First-principles data

With r2SCAN+SOC, we obtain for titanium(IV) oxide [P4_2/nmc, No. 137] a conduction-band effective mass of 0.79 m_0. Measurements on TiO2 (anatase, I41/amd) find an electron mass of 1 m_e (single crystal). With SCAN, we obtain for HfGeTi2O8 [Pmm2, No. 25] (-3% biaxial strain in the (001) plane) a conduction-band effective mass of 3.74 m_0. Calculations on the strontium hafnium tin oxide Sr2HfSnO6 [I4/m, No. 87] (at 6 GPa) with r²SCAN yield a conduction-band effective mass of 0.40 m_0. With GGA-PBEsol, we obtain for Li2HfMoO6 [R3] (remark: doubtful) a conduction-band effective mass of 1.31 m_0. With r²SCAN, we obtain for 4H-carborundum (+1% uniaxial strain along [0001]) a conduction-band effective mass of 0.35 m_0. As measured, unstrained SiC (4H, P63mc) has an electron mass of 0.36 m_e (300 K). Calculations on carbon dioxide [Ima2, No. 46] with GLLB-SC yield a conduction-band effective mass of 1.17 m_0. Calculations on the scandium bismuth iron oxide ScBi2FeO6 [R3, No. 146] with GGA-PBEsol (remark: not the ground state; doubtful) yield a conduction-band effective mass of 3.38 m_0. Calculations on a sheet of MoS2 (+4.5% biaxial strain in its plane) with GGA-PBE yield a conduction-band effective mass of 0.38 m_0. Calculations on ScGa2PO7 [Cm] (+1.5% uniaxial strain along [010]) with PW91 yield a conduction-band effective mass of 0.47 m_0. With LDA, we obtain for the sodium palladium carbide Na2PdC2 [P-3m1, No. 164] (+2.4% biaxial strain in the (0001) plane) a conduction-band effective mass of 0.20 m_0. With GGA-PBEsol, we obtain for SbTaO4 [Cmmm] a conduction-band effective mass of 0.41 m_0. Calculations on HfSiC2 [P3m1, No. 156] with GGA-PBEsol yield a conduction-band effective mass of 0.33 m_0. Calculations on NbSe2Br2 [C2/m, No. 12] (+1.2% biaxial strain in the (001) plane) with r2SCAN+D3(BJ)-ATM (remark: doubtful) yield a conduction-band effective mass of 0.58 m_0. With PBE+U, we obtain for the beryllium zinc sulfide BeZnS2 [R3m, No. 160] (+3% biaxial strain in the (0001) plane, other dimensions held) a conduction-band effective mass of 0.23 m_0. With TASK, we obtain for the gallium aluminum nitride GaAl3N4 [Pm, No. 6] a conduction-band effective mass of 0.30 m_0. Calculations on the indium gallium aluminum oxide InGa2AlO6 [Cm, No. 8] with PBEsol+D3(BJ) yield a conduction-band effective mass of 0.24 m_0. With GGA-PBEsol, we obtain for the gallium aluminum oxide Ga3AlO6 [Cm, No. 8] (+2% uniaxial strain along [010], other dimensions held) a conduction-band effective mass of 0.26 m_0. With LDA, we obtain for the sodium aluminum niobium oxide NaAl2NbO6 [P4mm, No. 99] (remark: doubtful: it relaxed to a cell whose proportions differ from the given one's by over 8%) a conduction-band effective mass of 0.38 m_0. With GGA-PBE, we obtain for the cadmium zinc oxide CdZn5O6 [Cm, No. 8] a conduction-band effective mass of 0.09 m_0. Calculations on InGaO3 [Cm] with GLLB-SC yield a conduction-band effective mass of 0.25 m_0. With LDA, we obtain for SrCaC2O6 [Pmc2_1, No. 26] (+0.75% biaxial strain in the (001) plane) a conduction-band effective mass of 1.10 m_0. With GGA-PBE, we obtain for TiSiC2 [P6_3mc, No. 186] (-3% biaxial strain in the (0001) plane) a conduction-band effective mass of 0.37 m_0. Calculations on H4NF phase I (-0.5% biaxial strain in the (0001) plane) with r²SCAN yield a conduction-band effective mass of 0.63 m_0. Calculations on Al2AsPO8 [P222] with PBE+D3(BJ) yield a conduction-band effective mass of 0.67 m_0.